Simulation summary

Task: estimate the r2SCAN meta-GGA result for a K2 Mg2 O4 Zn1(010) slab in C2/c.
Answer: surface energy per unit area 0.76 J m⁻²

Q: What does r2SCAN+rVV10 give for an ordered Bi₂Se₁.₅S₁.₅(013) slab in Pmc2₁?
A: The surface energy per unit area is 0.37 J m⁻².

Q: What does r2SCAN meta-GGA give for a Cr1 Fe2 Ge1(110) slab in Fm-3m?
A: The surface energy per unit area is 1.67 J m⁻².

Task: estimate the r2SCAN+rVV10 result for a Br6 Ca1 K4(11-20) slab in R-3c.
Answer: surface energy per unit area 0.21 J m⁻²

Task: estimate the r2SCAN meta-GGA result for an ordered FeGa₀.₅Al₀.₅(011) slab in Pmmm.
Answer: surface energy per unit area 1.53 J m⁻²

Task: estimate the r2SCAN meta-GGA result for an Er2 In1 Te1(10-17) slab in R-3m.
Answer: surface energy per unit area 0.87 J m⁻²

Task: estimate the r2SCAN+rVV10 result for the (001) surface of La2GeS in I41/amd.
Answer: surface energy per unit area 0.79 J m⁻²

Q: What does r2SCAN meta-GGA give for an Ag2 Cd1 S3 Se1 Sn1(010) slab in Pc?
A: The surface energy per unit area is 0.26 J m⁻².

Q: What does r2SCAN+rVV10 give for an Ag2 K1 Te2(11-2) slab in P2₁/m?
A: The surface energy per unit area is 0.41 J m⁻².

Q: What does r2SCAN meta-GGA give for a N2 Ti3(105) slab in Immm?
A: The surface energy per unit area is 2.14 J m⁻².

Task: estimate the r2SCAN+rVV10 result for a Cu2 Ge1 S1 Se2(010) slab in Cmc2₁.
Answer: surface energy per unit area 0.46 J m⁻²

Task: estimate the r2SCAN meta-GGA result for an Al16 Pd7 Sc6(311) slab in Fm-3m.
Answer: surface energy per unit area 1.56 J m⁻²

Q: What does r2SCAN meta-GGA give for the (221) surface of Pd3Bi in Pmma?
A: The surface energy per unit area is 1.04 J m⁻².

Task: estimate the r2SCAN meta-GGA result for the (111) surface of La2NiMnO6 in P21/c.
Answer: surface energy per unit area 1.35 J m⁻²

Q: What does r2SCAN meta-GGA give for a Ce1 Na1 S2(0001) slab in R-3m?
A: The surface energy per unit area is 0.48 J m⁻².

Task: estimate the r2SCAN meta-GGA result for a Sc1 Sn2(114) slab in I4₁/amd.
Answer: surface energy per unit area 0.85 J m⁻²

Task: estimate the r2SCAN+rVV10 result for a Cd1 Cl3 Tl1(001) slab in Pnma.
Answer: surface energy per unit area 0.25 J m⁻²

Q: What does r2SCAN+rVV10 give for a Cd1 F6 Zr1(0001) slab in R-3 (remark: may be polar)?
A: The surface energy per unit area is 2.36 J m⁻².

Task: estimate the r2SCAN meta-GGA result for an Al1 As1 S2 Zn2(01-14) slab in P3m1.
Answer: surface energy per unit area 0.65 J m⁻²

Q: What does r2SCAN meta-GGA give for a B36 Rh1 Sc8 Ti9(01-12) slab in R-3m?
A: The surface energy per unit area is 2.76 J m⁻².

Q: What does r2SCAN meta-GGA give for the (201) surface of Ba3Pt2Zn in Pnma?
A: The surface energy per unit area is 0.47 J m⁻².

Task: estimate the r2SCAN meta-GGA result for an Al24 Pt1 Ti7(212) slab in P4/mmm.
Answer: surface energy per unit area 1.65 J m⁻²

Task: estimate the r2SCAN meta-GGA result for a Cu2 O5 S2 Sc2 Sr3(101) slab in I4/mmm.
Answer: surface energy per unit area 0.90 J m⁻²

Task: estimate the r2SCAN meta-GGA result for an Al31 Lu1 P16 Sb16(101) slab in C2.
Answer: surface energy per unit area 0.91 J m⁻²